{"compound": "ZnSr2N2", "space_group": "I4/mmm", "method": "r2SCAN+rVV10", "ρ [g/cc]": 4.76, "decomposition energy (negative if stable) [meV per atom]": -146, "E_coh [eV atom⁻¹]": 3.80}
{"compound": "BiKTeO6", "space_group": "P312", "system": "(0001) surface", "method": "r2SCAN", "remark": "may be polar", "specific surface energy [J/m^2]": 0.78}